First-principles data

Within rev-vdW-DF2//r2SCAN+rVV10, the reaction O-H* + MoCp2H2 → O-MoH2(C5H5)* + CpH (MoCp2H2 = bis(cyclopentadienyl)dihydridomolybdenum) at a full inhibitor layer of bis(dimethylamino)dimethylsilane (bound by SiMe2(NMe2)2 + H* → SiC4H12N* + C2H7N; 1.8 per nm²), less one molecule per cell, on amorphous Al2O3 with 7.2 OH per nm² (1.11 nm² cell) (remark: not checked against measurements; one patch of a glass that a learned potential made; the slab has a lower form) is found to have a ΔETS (vs. separated reactants) of 0.90 eV, an activation energy from the adsorbed state of 1.93 eV, a shift of the transition-state energy by the inhibitor, inhibited less uninhibited surface, each at its best site of 0.26 eV, a ΔE, separated reactants → adsorbed products of 0.37 eV and an overall energy change of reaction from isolated reactants to isolated products of 0.79 eV.
gaseous acnac (name: the neutral radical of the 4-methylamino-3-penten-2-onato ligand) was studied in CCSD(T)//ωB97X-D3(BJ), where its electron affinity E(optimized neutral) − E(optimized anion) equals 2.34 eV.